Calculated properties

Compound & Symmetry & Case & Method & Remark & Result \\
\hline
NaInO & P4/mmm, no. 123 & - & DFT (PBE) & - & formation enthalpy -0.91 eV per atom \\
SnPbS2 & Imma & - & DFT (PBE) & - & ΔE relative to the P4/mmm configuration -0.578 meV atom⁻¹ \\
In2GaAlP4 & P-4m2 & - & PET-OMat-S+D3(BJ) (machine-learned potential) & - & C44 49.04 GPa; Poisson's ratio ν$_{H}$ in the Hill approximation 0.288; calculated Vickers hardness (empirical relation) 5.554 GPa; polycrystalline longitudinal sound velocity 5.478 km s⁻¹; transverse sound velocity v$_{t}$ of the polycrystalline aggregate 2.991 km s⁻¹; Θ$_{D}$ (elastic) 350.6 K \\
MnBO$_{3}$ & C2/c, no. 15 & - & r2SCAN meta-GGA & - & calculated E$_{CBM}$ − E$_{VBM}$ over the mesh k-points only (may exceed the true E$_{g}$, taken as 0 if below 0.1 eV) 0.14 eV \\
Ga$_{2}$ZnLi & P2/m, no. 10 & - & DFT-LDA & - & mean density of states in a window of roughly ±0.4 eV centred on E$_{F}$ 0.287 states/eV per atom \\
ordered SrZr$_{0.5}$Ti$_{0.5}$O$_{3}$ & Amm2, no. 38 & pressurized to 2 GPa & rigid-ion Morse (force field) & doubtful & V/N 13.2 Å³/atom \\
Sr2ZrGeO6 & Amm2 & - & MACE-MPA-0 (machine-learned potential) & - & V/N 13.6 Å³/atom \\
ordered Sn$_{0.5}$Si$_{1.5}$GeC & Pmm2, no. 25 & uniaxial strain ∥ [010]: +1.5% & DFT-LDA & - & calculated band gap 0.00 eV \\